{"formula": "CoNiGe4", "sg": "R-3m, rhombohedral", "case": "Ge_{Co}×, 24-atom cell", "xc": "PBEsol", "mean outward displacement of first-shell atoms from the defect site [Å]": 0.158, "maximum change in position of a host atom [Å]": 0.167}
{"formula": "ordered Sn0.1Si0.4Ge0.5", "sg": "Cm, monoclinic", "case": "V_{Si}× (site 2 of 4), 30-atom cell", "xc": "PBE", "mean outward displacement of first-shell atoms from the defect site [Å]": -0.529, "maximum change in position of a host atom [Å]": 1.997}
{"formula": "SnGe3SSe3", "sg": "Pm", "case": "neutral Se vacancy (site 3 of 3), 32-atom cell", "xc": "rVV10", "mean outward displacement of first-shell atoms from the defect site [Å]": -0.420, "maximum change in position of a host atom [Å]": 0.517}
{"formula": "InGaAlP3", "sg": "P3m1", "case": "neutral Ga-on-In antisite (site 2 of 2), 36-atom cell", "xc": "PBE", "mean outward displacement of first-shell atoms from the defect site [Å]": -0.138, "maximum change in position of a host atom [Å]": 0.165}